{"formula": "ZnF2(110)", "case": "ligand transfer F* + Hacac → acac* + HF, which hands acac to a top Zn atom (originally bonded to 5 F), simulation cell with a 1.65 nm² cross-section parallel to the surface", "xc": "r2SCAN+rVV10", "transition-state Bader charge of the reacting F atom [e]": -0.76, "transition-state Bader charge of the reacting H atom [e]": 0.76, "transition-state Bader charge of the reacting O atom [e]": -1.25}